Simulation summary

Compound  System  Functional  Remark  Arrhenius activation energy of the forward reaction (250 °C) [eV]  Log10 of the rate constant of the forward reaction in s⁻¹ (250 °C)  Log10 of the reverse rate constant in s⁻¹ (250 °C)
a-Al2O3 (7.2 OH/nm²)  reaction C5H7O2* + H* → Hacac at a full inhibitor layer of acetylacetone (enol) (bound by Hacac + OH* → C5H7O2* + H2O; 3.6 per nm²), A = 1.11 nm² per cell  transition-state theory on rev-vdW-DF2//r²SCAN+rVV10  r2SCAN+rVV10 missed its lab check on layers' densities and losses; one patch of a glass that a learned potential made; the slab has a lower form  1.09  2.9  7.8